First-principles data

Within DFT-LDA, elemental sulfur (P42/mnm, tetragonal) is found to have a computed E_gap of 0.00 eV. In experiments on S (Fddd), the band gap is 2.65 eV (direct).
CaGa3Ge (Cm) was studied in mBEEF, where its computed E_gap equals 0.00 eV.